At the r2SCAN+rVV10 level, cubic ZnSe(100) with a cubic YP(100) overlayer (remark: this method failed a lab check: work of separation) shows an interface separation energy of 1.10 J m-2. According to HSE06 with r2SCAN's spin-orbit shift, MgAl2S4 on BiTeCl has a calculated energy gap of BiTeCl of 1.54 eV and a calculated energy gap of MgAl2S4 of 3.02 eV. According to r2SCAN+rVV10 with HSE06 band edges, hexagonal Ti(0001) on hexagonal perovskite Ba5Ta4O15(0001) (remark: this method failed a lab check: a barrier's change between two metals on one substrate) has a Schottky barrier height for electrons of 0.421 eV and a Schottky barrier height for holes of 3.93 eV. According to r2SCAN+rVV10 with HSE06 band edges, the orthorhombic GeSe(100)/hexagonal Si3N4(10-10) interface has a valence-band offset (GeSe minus Si3N4) of 1.67 eV and a conduction-band offset (GeSe minus Si3N4) of -2.79 eV. According to r2SCAN+rVV10, trigonal CaMg2N2(0001) with a tetragonal Zr3GeO8(101) overlayer has an interface separation energy of 1.93 J m-2, a smallest cross-interface atomic separation of 1.92 angstrom and a dipole-induced potential shift at the interface of 0.981 eV. According to r2SCAN+rVV10 with HSE06 band edges, cubic CoSi2(110) on cubic SrO(100), coincidence cell 2 (remark: this method failed a lab check: a barrier's change between two metals on one substrate) has a Schottky barrier height for electrons of 2.54 eV and a Schottky barrier height for holes of 2.23 eV. At the r2SCAN+rVV10 level, α-Mg3Sb2(0001) with a rhombohedral Bi(0001) overlayer shows a smallest cross-interface atomic separation of 3.00 angstrom and a dipole-induced potential shift at the interface of 0.466 eV. According to r2SCAN+rVV10, X1-La2SiO5(010) with a cubic TiN(100) overlayer (remark: this method failed a lab check: work of separation) has an interface separation energy of 1.03 J m-2.